DFT-r2SCAN run on orthorhombic TaVSi (Pnma) finished: volume = 14.5 Å³/atom
optB86b-vdW run on rhombohedral Tl₃SbSe₃ (R3m) finished: density = 7.54 g/cm³